DFT results

* Cs3Na3H4F2 (Amm2, orthorhombic): LDA volume 21 Å³/atom
* intermetallic Ti2WNi (Immm, orthorhombic): HSE06 volume 14 Å³/atom
* intermetallic NiPt5Fe2 (I4/mmm, tetragonal), under biaxial strain of -2.4% in the (001) plane: EAM (force field) volume 13 Å³/atom
* stannite-type Ag2ZnSnS4, under biaxial strain of +1% in the (110) plane: PET-OMAD-S (machine-learned potential) volume 22 Å³/atom
* intermetallic HfAg5 (P4/mmm, tetragonal): r²SCAN+SOC volume 18 Å³/atom
* Al2PAs (P3m1, trigonal), +3% [0001] uniaxial strain: SevenNet-0+D3(BJ) (machine-learned potential) volume 22 Å³/atom
* cobalt manganese chromium selenide (CoMnCr4Se8) (F-43m, cubic): PBEsol (remark: not the ground state) volume 20 Å³/atom
* TaCuZn2 (P4mm): vdW-DF2 volume 16 Å³/atom